{"compound": "titanium disilicide", "space_group": "Fddd, No. 70", "system": "In-on-Ti substitution, a < b < c", "method": "DFT (PBEsol)", "remark": "not checked against measurements", "formation energy relative to the most stable In site in the extreme Ti-rich limit, where a native defect has zero formation energy [eV]": 3.33, "formation energy relative to the most stable In site in the extreme Si-rich limit, where a native defect has zero formation energy [eV]": 0.00, "formation energy relative to the most stable In site, at the midpoint of the chemical potential range [eV]": 0.68}